LiPoO$_{2}$Br [P2$_{1}$/m, No. 11] by r2SCAN+rVV10 → formation energy -1.46 eV/atom
tantalum vanadium nitride (Ta$_{17}$VN$_{18}$) [R3m, No. 160] by PBEsol+DMFT → maximum PM-phase persistent d-shell moment 0.000 μ_B, largest instantaneous d-electron local moment 1.648 μ_B
SrSb2O6 [C2/m] by PBEsol → G$_{VRH}$ 44.87 GPa, Hill-averaged Young's modulus 114.9 GPa, Voigt-Reuss-Hill Poisson ratio ν$_{VRH}$ 0.281, longitudinal sound velocity v$_{l}$ (polycrystalline) 5.311 km/s, shear sound speed (polycrystalline) 2.933 km/s, elastic-constant Debye temperature T$_{D}$ 393.6 K
Mg-Pd-Ni compound Mg$_{5}$Pd$_{4}$Ni [P4/mmm, No. 123] by PBEsol (remark: without LO-TO splitting) → maximum zone-center phonon frequency (no LO-TO splitting) 305 cm⁻¹
tantalum tungsten nitride (Ta$_{3}$W$_{2}$N$_{5}$) [P$\bar{6}$m2, No. 187], neutral Ta monovacancy (site 1 of 2), 40-atom supercell by PBEsol → density of states N(E) averaged over approximately E$_{F}$ ± 0.4 eV 0.334 states/eV per atom
MgTiZn [P4/nmm], Cu substituting for Mg, 1 in 8 by PET-OMat-S (machine-learned potential) → substitution energy 0.09 eV
zirconium aluminum tin antimonide (Zr$_{10}$AlSnSb$_{4}$) [C2, No. 5], neutral Sb interstitial, 32-atom supercell by MS1 → density of states N(E) averaged over approximately E$_{F}$ ± 0.4 eV 0.653 states/eV per atom
Cr-Ru compound Cr$_{2}$Ru [Fd$\bar{3}$m, No. 227], neutral antisite Cr on the Ru sublattice, 24-site supercell, μ_Cr at the Cr-rich limit by PBEsol → defect formation energy 0.89 eV
Mn2Rh3Si [Cmmm] by PBEsol → a-axis lattice constant 4.191 Å, lattice constant b 12.61 Å, c lattice constant 5.978 Å, density 9.394 g/cm^3, mean NN distance 2.533 Å, closest atom–atom distance 2.490 Å
InGaAl2N4 [P-42c], C substituting for N, 1 in 16 by r²SCAN → total magnetic moment per cell 1 μ_B, highest spin moment of any atom 0.410 μ_B
Ca-La-Ir compound CaLa$_{2}$Ir, thin (11$\bar{2}$0)-oriented layer, film thickness ~8 Å, plane indexed on the ordered lattice, Sr replacing the outermost Ca atoms by HISS → density of states N(E) averaged over approximately E$_{F}$ ± 0.2 eV 0.924 states/eV per atom
lanthanum tin oxide (La$_{6}$Sn$_{3}$O$_{2}$) [I4/mmm, No. 139], (101) slab, 4.8 Å thick film by HSE06 → WF 2.32 eV
TlO$_{3}$Br [R3m, No. 160] by HSE12 → directionally averaged hole effective mass (harmonic mean) 1.125 mₑ
Ba-Pt-Zn compound BaPt$_{2}$Zn$_{2}$ [I4/mmm, No. 139] by r2SCAN+SOC → mean atomic volume 20.8 Å³/atom
NbMo$_{3}$Se$_{6}$Te$_{2}$ [P1, No. 1], Cl at the Se position (site 1 of 6), 1 in every 12 substituted by LDA → density of states N(E) averaged over approximately E$_{F}$ ± 0.4 eV 0.518 states/eV per atom
YTaN$_{2}$O [Pnma, No. 62], (100) slab, 5.7 Å thick film by r2SCAN+D3(BJ)-ATM → ionization potential 4.88 eV
barium gold silicide (Ba$_{2}$Au$_{3}$Si) [Pmm2, No. 25], neutral Si monovacancy, 24-atom supercell by r2SCAN+rVV10 → density of states N(E) averaged over approximately E$_{F}$ ± 0.4 eV 0.501 states/eV per atom
zirconium niobium aluminum carbide (ZrNb$_{3}$Al$_{2}$C$_{2}$) [P3m1, No. 156], B at the C position (next to 3 Nb and 3 Zr), 1 in every 8 substituted by r²SCAN → density of states N(E) averaged over approximately E$_{F}$ ± 0.4 eV 0.343 states/eV per atom
Cs$_{2}$CdGeS$_{2}$O$_{2}$ [C2, No. 5] by SCAN+rVV10 (remark: doubtful: it includes the strain energy of another functional's geometry) → mixing energy relative to Cs$_{2}$CdGeO$_{4}$ and Cs$_{2}$CdGeS$_{4}$ in the I$\bar{4}$ structure 55.06 meV/atom
CaAuInGa [Cmc21], (110) surface, 8.3 Å film by LDA (remark: doubtful: it includes the strain energy of another functional's geometry) → surface energy σ 1.21 J m⁻²
Zr3S3Se2Te [Cm], sheet, 1 layer by LDA (remark: doubtful) → ionization potential 5.27 eV
copper telluride (Cu$_{2}$Te) [Cmcm, No. 63], 2D slab, 1 ML by HSE06+D3(BJ) (remark: doubtful: it includes the strain energy of another functional's geometry) → formation energy 0.18 eV/atom
copper cadmium gallium sulfide (CuCdGaS$_{3}$) [Cm, No. 8], (010) slab, 7.7 Å thick film by r²SCAN → ionization potential 5.39 eV
silver tin selenide (Ag$_{2}$SnSe$_{3}$) [Cm, No. 8], neutral Se interstitial, 36-atom host supercell, chemical potentials taken from the elemental phases by PET-MAD-S 1.6 (machine-learned potential) → defect formation energy 0.66 eV